DFT results

[LAK on r2SCAN geometries] amorphous InGaZnO4 quenched at 270 K/ps, Zn atom (bonded to 5 O and 1 H; to 6 O without the defect; 1.85 Å from the defect) at an O vacancy holding one H (charge +1; as H on metal; the missing O was bonded to 2 In and 2 Zn; nearest metals Zn at 2.0 Å, Zn at 2.0 Å, In at 2.1 Å, Zn at 3.2 Å and Ga at 3.3 Å) (remark: such values missed their lab check; a learned potential made the glass; includes a lasting rearrangement of the glass; the sign means little, as η is near 1): ⁶⁷Zn C_Q = -4.3 MHz
[DFT-r2SCAN] a-In–Ga–Zn–O with cation ratio In:Ga:Zn = 1:2:1, Zn atom (with a share of the trapped electrons; neighbours O at 2.00, 2.02 and 2.14 Å; nearest metal Ga at 2.45 Å; 2.73 Å from the defect) at interstitial H (charge -1; as a hydroxyl; nearest metals Ga at 2.5 Å, Ga at 2.6 Å, Ga at 2.6 Å, Ga at 2.6 Å and In at 2.6 Å) (remark: such values missed their lab check; a learned potential made the glass; metals trap two of the electrons, and in HSE06 such forms are almost never as stable as charge +1): ⁶⁷Zn C_Q = -25.4 MHz, quadrupole asymmetry parameter η = 0.84
[HSE06 on r2SCAN geometries] amorphous In-Ga-Zn oxide (In:Ga:Zn = 1:1:2), Zn atom (bonded to 4 O; 3.91 Å from the defect) at interstitial H (charge -1; as a hydroxyl; nearest metals Zn at 2.4 Å, Zn at 2.4 Å, Zn at 2.5 Å, Ga at 2.8 Å and In at 3.0 Å) (remark: such values missed their lab check; a learned potential made the glass; it may ionize in a larger cell; metals trap two of the electrons, and in HSE06 such forms are almost never as stable as charge +1): ⁶⁷Zn C_Q = 20.2 MHz
[LAK on r2SCAN geometries] a-In–Ga–Zn–O with cation ratio In:Ga:Zn = 4:2:3, Zn atom (bonded to 4 O at 1.92 to 2.11 Å), undefected host, quenched structure no. 4 (remark: such values missed their lab check; a learned potential made the glass): ⁶⁷Zn C_Q = -25.3 MHz